Computed values

| Compound | Symmetry | Case | Functional | Remark | Result |
|---|---|---|---|---|---|
| Y2Ni4CuAs3 | P-4m2 | - | MS1 | - | D(E) averaged from about 0.4 eV below to about 0.4 eV above EF 0.532 states/eV per atom |
| Ta5MoN6 | P-6 | - | SCAN+rVV10 | - | D(E) averaged from about 0.4 eV below to about 0.4 eV above EF 0.283 states/eV per atom |
| WReSe4 | Pmmn | - | HSE06+D3(BJ) | - | D(E) averaged from about 0.4 eV below to about 0.4 eV above EF 0.305 states/eV per atom |
| Sc3GaO | Cmcm | - | r2SCAN+rVV10 | - | D(E) averaged from about 0.4 eV below to about 0.4 eV above EF 0.626 states/eV per atom |
| SrIrZnGa | R3m | neutral Ir vacancy, 32-site supercell | DFT-PBEsol | - | D(E) averaged from about 0.4 eV below to about 0.4 eV above EF 0.489 states/eV per atom |
| ordered Hf0.5Ti0.5TaPtS6 | P1 | - | rev-vdW-DF2 | doubtful: it relaxed to a cell whose proportions differ from the given one's by over 8% | D(E) averaged from about 0.4 eV below to about 0.4 eV above EF 0.383 states/eV per atom; ΔE_mix vs. Cm HfTaPtS6 and Cm TiTaPtS6 -3.989 meV/atom |
| Zr3NiLiCuAl3 | P-62c | - | vdW-DF-cx | - | D(E) averaged from about 0.4 eV below to about 0.4 eV above EF 0.623 states/eV per atom |
| WRu3Ge4 | R3 | - | DFT-HSE06 | - | D(E) averaged from about 0.4 eV below to about 0.4 eV above EF 0.423 states/eV per atom |
| double perovskite Ba2CaReO6 | Fm-3m | - | r2SCAN+SOC | - | D(E) averaged from about 0.4 eV below to about 0.4 eV above EF 0.420 states/eV per atom |
| Ir4Ni | R-3m | Cu substituting for Ni, 1 in 7 | DFT-PBEsol | - | D(E) averaged from about 0.4 eV below to about 0.4 eV above EF 1.104 states/eV per atom |
| Hf2Ti2N | Cmmm | - | r2SCAN+rVV10+SOC | - | D(E) averaged from about 0.4 eV below to about 0.4 eV above EF 0.730 states/eV per atom |
| Nb2W3Mo2 | R-3m | - | SCAN+rVV10 | - | D(E) averaged from about 0.4 eV below to about 0.4 eV above EF 0.444 states/eV per atom |